Calculated properties

transition-state theory on r²SCAN+rVV10 run on non-crystalline HfO2 with 6.7 surface OH groups per square nanometer, reaction C2F3O2* + H* → CF3COOH at a full inhibitor layer of CF3COOH (bound by CF3COOH + OH* → C2O2F3* + H2O; 4.2 per nm²), cell footprint 1.19 nm² (remark: this method missed its lab check on layers' densities and losses; an upper limit; one patch of a glass that a learned potential made) finished: Arrhenius activation energy of the forward reaction (250 °C) = 1.66 eV, log10 of the prefactor of the forward reaction in s⁻¹ (250 °C) = 12.7, log10 of the rate constant of the forward reaction in s⁻¹ (250 °C) = -3.3
transition-state theory on r²SCAN+rVV10 run on non-crystalline Al2O3 with 7.2 surface OH groups per square nanometer, reaction C5H10F3OSi* + H* → C5H11F3OSi at a full inhibitor layer of (dimethylamino)dimethyl(3,3,3-trifluoropropyl)silane (bound by SiMe2(C2H4CF3)(NMe2) + H* → SiC5H10F3* + C2H7N; 1.8 per nm²), cell footprint 1.11 nm² (remark: this method missed its lab check on layers' densities and losses; one patch of a glass that a learned potential made; the slab has a lower form) finished: Arrhenius activation energy of the forward reaction (250 °C) = 1.23 eV, log10 of the prefactor of the forward reaction in s⁻¹ (250 °C) = 12.5, log10 of the rate constant of the forward reaction in s⁻¹ (250 °C) = 0.6, Arrhenius activation energy of desorption of the gaseous product (250 °C) = 1.20 eV, log10 of the prefactor of desorption of the gaseous product in s⁻¹ (250 °C) = 19.6, log10 of the rate constant of desorption of the gaseous product in s⁻¹ (250 °C) = 8.0
transition-state theory on HSE06-D3(BJ)//r²SCAN+rVV10 run on amorphous SiO2 with 4.1 OH per nm², reaction C5H9O2* + H* → tBuCOOH at a full inhibitor layer of pivalic acid (bound by tBuCOOH + OH* → C5H9O2* + H2O; 2.8 per nm²), 1.45 nm² cell (remark: r2SCAN+rVV10 missed its lab check on layers' densities and losses; an approximate top, which may be no true saddle; an unconfirmed saddle; one patch of a glass that a learned potential made; the saddle covers only part of the step; the slab has a lower form; with estimated vibrations) finished: Arrhenius activation energy of the forward reaction (250 °C) = 1.20 eV, log10 of the rate constant of the forward reaction in s⁻¹ (250 °C) = 1.6, log10 of the reverse rate constant in s⁻¹ (250 °C) = 11.5